Simulation summary

GaAl3O6 in R-3, electrons by HSE06 with spin–orbit coupling => thermopower at 300 K for a doping level of 1e+18 cm⁻³ -369 uV/K, thermopower at 300 K for a doping level of 1e+19 cm⁻³ -182 uV/K, thermopower at 300 K for a doping level of 1e+20 cm⁻³ -53 uV/K
As2Se2S in #160, electron carriers by HSE06 with spin–orbit coupling => thermopower at 300 K for a doping level of 1e+18 cm⁻³ -377 uV/K, thermopower at 300 K for a doping level of 1e+19 cm⁻³ -207 uV/K, thermopower at 300 K for a doping level of 1e+20 cm⁻³ -108 uV/K, thermopower at 300 K for a doping level of 1e+21 cm⁻³ -64 uV/K
lithium lanthanum vanadium oxide (LiLa2VO6) in #2, holes in the valence band by HSE06 with spin–orbit coupling => thermopower at 300 K for a doping level of 1e+18 cm⁻³ 715 uV/K, thermopower at 300 K for a doping level of 1e+19 cm⁻³ 517 uV/K, thermopower at 300 K for a doping level of 1e+20 cm⁻³ 321 uV/K, thermopower at 300 K for a doping level of 1e+21 cm⁻³ 143 uV/K
colquiriite-type LiCaGaF6, electron carriers by r2SCAN with spin–orbit coupling => thermopower at 300 K for a doping level of 1e+18 cm⁻³ -430 uV/K, thermopower at 300 K for a doping level of 1e+19 cm⁻³ -236 uV/K, thermopower at 300 K for a doping level of 1e+20 cm⁻³ -79 uV/K
Ba2NF in R-3m, electrons by HSE06 with spin–orbit coupling => thermopower at 300 K for a doping level of 1e+18 cm⁻³ -524 uV/K, thermopower at 300 K for a doping level of 1e+19 cm⁻³ -327 uV/K, thermopower at 300 K for a doping level of 1e+20 cm⁻³ -146 uV/K, thermopower at 300 K for a doping level of 1e+21 cm⁻³ -39 uV/K
RbBe2F5 in C2, holes by r2SCAN with spin–orbit coupling (remark: The holes are so heavy that they may hop rather than move in bands, which the calculation assumes) => thermopower at 300 K for a doping level of 1e+18 cm⁻³ 807 uV/K, thermopower at 300 K for a doping level of 1e+19 cm⁻³ 609 uV/K, thermopower at 300 K for a doping level of 1e+20 cm⁻³ 411 uV/K, thermopower at 300 K for a doping level of 1e+21 cm⁻³ 221 uV/K
germanium difluoride in #62, electron carriers by r2SCAN with spin–orbit coupling => thermopower at 300 K for a doping level of 1e+18 cm⁻³ -558 uV/K, thermopower at 300 K for a doping level of 1e+19 cm⁻³ -361 uV/K, thermopower at 300 K for a doping level of 1e+20 cm⁻³ -175 uV/K, thermopower at 300 K for a doping level of 1e+21 cm⁻³ -49 uV/K
cinnabar-type mercuric selenide, electron carriers by r2SCAN with spin–orbit coupling (remark: The undoped crystal's own electrons and holes change the coefficient by 10 μV/K or more up to 10¹⁸ per cm³ at 900 K, and the second set's often at heavier doping and lower temperature too. Those values hang on the gap, and on giving electrons and holes the same relaxation time. r2SCAN usually makes a gap too narrow. HSE06 gives these bands a gap of 1.40 eV) => thermopower at 300 K for a doping level of 1e+18 cm⁻³ -422 uV/K, thermopower at 300 K for a doping level of 1e+19 cm⁻³ -227 uV/K, thermopower at 300 K for a doping level of 1e+20 cm⁻³ -64 uV/K